DFT results

Task: estimate the r2SCAN ΔSCF on r2SCAN+rVV10 geometries result for a Si atom (bonded to 2 F, and to 2 Ni of the surface) of intact adsorbed SiF2 on pristine NiAl(110) (coverage 1.08 per nm²) (remark: not checked against measurements).
Answer: Si 2p3/2 binding energy shift relative to Si bonded to 2 F in gas-phase SiF2, with the work function of the adsorbate-free surface added -4.46 eV, Si 2p3/2 binding-energy shift excluding final-state relaxation, with the pre-adsorption surface work function added (reference: Si bonded to 2 F in gas-phase SiF2) 0.14 eV and relaxation contribution to the Si 2p3/2 chemical shift relative to Si bonded to 2 F in the free SiF2 molecule, after addition of the adsorbate-free substrate's work function -4.60 eV

Q: What does DD-PBE0 on HSE06 geometries give for a germanium-for-gallium substitution paired with a vacancy on the gallium sublattice (GeGa–VGa) in β-Ga2O3 (charge -1, spin 1/2, on the Ga site with 4 O at a mean 1.84 Å and the Ga site with 4 O at a mean 1.84 Å, about Cs symmetry, nucleus: Ga with 4 O at 1.84 Å, 4.23 Å from the atom with the most spin) (remark: this charge is never the stable one; the isotropic part lacks core polarization)?
A: The isotropic hf interaction constant a of ⁶⁹Ga is 6.92 MHz and the Ga-69 dipolar hyperfine constant A_dip (A∥ = A_iso + 2A_dip) is 3.17 MHz.

Task: estimate the rev-vdW-DF2 result for hydrogen interstitial in the subsurface region of Nb(110) (1.6 H atoms/nm², most stable site 2.15 to 4.3 Å deep).
Answer: H vib. freq. (fixed host, min. of 3 modes) 999 1/cm, intermediate frequency among the three frozen-host vibrational modes of the hydrogen atom 1410 1/cm and H local vibrational mode (LVM) frequency, highest of three, host frozen 1418 1/cm

Task: estimate the r2SCAN+rVV10 result for aminated monoclinic HfO2(001), with 3.8 bridging NH2 and 3.8 bridging OH per nm², after adsorbing 1.9 HCl per nm² (1.05 nm² cell) (remark: a rebuilt layer, which a real surface needn't reach; the starting surface has a lower form).
Answer: avg. Bader partial charge, added Cl on 2 Hf -0.73 e and mean Cl-Hf bond distance for added Cl coordinated to 2 Hf 2.689 Å